formula  case  functional  remark  ΔEf(min) + ΔEm(long-range) for charge state +2 [eV]
V_O defect in amorphous InGaZnO4  sample-averaged, EF = CBM, ½O2 reference  HISS  a learned potential made the glass; not checked against measurements  4.60